Calculated properties

Q: What does PBEsol give for the (001) surface plane of Hf-Pd-Au compound HfPdAu2 (Pmmn) (10.0-Å-thick slab)?
A: The density of states within about 0.2 eV of the Fermi level is 0.607 states/eV per atom.

Task: estimate the HSE06 result for the (001) surface plane of Ti-V-Sn compound TiVSn (I4/mmm) (14.3-Å-thick slab).
Answer: density of states within about 0.2 eV of the Fermi level 0.332 states/eV per atom

Q: What does HISS give for the (010) surface plane of gold silver antimonide (Au2Ag6Sb) (Immm) (8.7-Å-thick slab)?
A: The density of states within about 0.2 eV of the Fermi level is 0.241 states/eV per atom.

Task: estimate the r2SCAN result for the (110) surface plane of Sc-Zr-Ru compound ScZr5Ru4 (P4/mmm) (9.2-Å-thick slab).
Answer: density of states within about 0.2 eV of the Fermi level 0.839 states/eV per atom